Calculated properties

The reaction F(g) → F(surface) on initially bare 4H-SiC(11-20), after adsorbing 18.6 F per nm² (1.07 nm² cell) was studied in HSE06//r²SCAN+rVV10 (remark: r2SCAN+rVV10 missed its lab check on metals; a rebuilt layer, which a real surface needn't reach), where its mean energy change of the reaction on going from zero to this coverage equals -4.86 eV.
The reaction H(surface) + HBr(g) → Br(surface) + H2(g) on mixed H/Br-terminated Ge(100)-(2×1), made from the one-H-per-dimer-atom surface by replacing 1.6 H per nm² with Br (surface area of 1.28 nm² per cell) was studied in r²SCAN+rVV10 (remark: this method missed its lab check on metals), where its mean energy change of the reaction on going from zero to this coverage equals -0.89 eV and its average reaction energy from 0.8 per nm² to this coverage equals -0.88 eV.